First-principles data

amorphous InGaZnO4, O atom (bonded to 1 In, 2 Ga and 1 Zn; 2.85 Å from the defect) at interstitial H (charge +1; as a hydroxyl; nearest metals Zn at 2.3 Å, In at 2.5 Å, Zn at 2.6 Å, Ga at 2.6 Å and Zn at 2.8 Å)
functional: HSE06 on r2SCAN geometries
remark: such values missed their lab check; a learned potential made the glass
¹⁷O quadrupole coupling constant (C_Q): -2.17 MHz